DFT results

r²SCAN+rVV10 gives NaAg2PtCl8 (No. 10) an electrons per atom (filled shells, Ag 4d) of 9.7, a band centre from the Fermi level (filled shells, Ag 4d) of -2.69 eV, an electrons per atom (filled shells, Pt 5d) of 8.0, a band centre from the Fermi level (filled shells, Pt 5d) of -4.41 eV, an electrons per atom (filled shells, Cl 3p) of 5.4 and a band centre from the Fermi level (filled shells, Cl 3p) of -2.87 eV.